* surface reaction SiBr2Cl_ads → SiBr2_ads + Cl_ads on tetragonal MoSi2(110) terminated by both Mo and Si atoms: rev-vdW-DF2 (remark: not checked against measurements) energy of reaction with all species adsorbed separately -0.28 eV
* cluster of 6 Zn atoms on pristine, unpassivated wurtzite ZnO(10-10), before reaction with the surface: HSE06+D3(BJ)//r2SCAN+rVV10 (remark: the same calculation in r2SCAN+rVV10 missed its lab check; a larger cell may hold a lower, longer shape) heaped or upright minus flat-lying energy difference 0.00 eV
* ZnEt2 adsorbed on GaAs(100)-(2×2), ending in As dimers with one H each, molecular adsorption, coverage 0.78 nm⁻²: r2SCAN+rVV10 net charge of the adsorbed species by Bader partitioning -0.04 e, change in vacuum level on adsorption -0.08 eV
* (101) surface of α-cristobalite SiO2 with 4.9 Q³ silanols per nm², reaction O-SiHCl2* + H2O2 → O-SiCl2(OH)* + H2O (oxidant's insertion; following O-H* + SiHCl3 → O-SiHCl2* + HCl; the grafted Si is bonded to one O of the surface), lateral cell size 1.63 nm²: r2SCAN+rVV10 Δμ_z per cell (z outward, surface after the step minus surface before, any gaseous product removed) -0.28 e Å
* Ge-centred dangling bond with Si₂Ge back-bonds near the SiO2/Si0.75Ge0.25(001) interface with Si0.75Ge0.25 at its own relaxed lattice constant, 1.4 Å into the Si0.75Ge0.25 from interface 1, total charge +1, reaction: Ge-H + H in a bond of the channel → bare Ge + H2: HISS (remark: one path at one site in one model; the same calculation in HSE06 missed its lab check) transition state (TS) energy with the zero set at the non-interacting neutral dangling bond, gas-phase H2 and Si0.75Ge0.25 valence-band-edge hole 0.79 eV, final-state energy relative to the isolated neutral dangling bond, gas-phase H2 and a hole at the Si0.75Ge0.25 VBM -0.11 eV
* reaction Mo(cyclo[CCHCHCHCH])* → Mo* + cyclo[CCHCHCHCH]* on Mo/N-terminated β-Mo2N(001): harmonic transition-state theory on RPBE//rev-vdW-DF2 (remark: DFT didn't follow the whole path) log10 of the rate constant of the forward reaction in s⁻¹ at 200 °C -1.1, log10 of the rate constant of the forward reaction in s⁻¹ at 300 °C 1.5, log10 of the rate constant of the forward reaction in s⁻¹ at 400 °C 3.4, log10 of the reverse rate coefficient in s⁻¹ per surface site at 300 °C, for unit coverages of the reacting species 9.5
* amorphous indium-zinc oxide (1:1 In:Zn), Zn atom (bonded to 4 O at 1.88 to 2.04 Å), quenched structure 7, no defects: LAK on r2SCAN geometries (remark: such values missed their lab check; a learned potential made the glass) electric quadrupole interaction constant C_Q(⁶⁷Zn) -20.0 MHz
* gaseous Y(NEtMe)2(OH)⁻, doublet, anion of: bis(ethylmethylamido)(hydroxo)yttrium: ωB97X-D3(BJ) zero-point energy 6.246 eV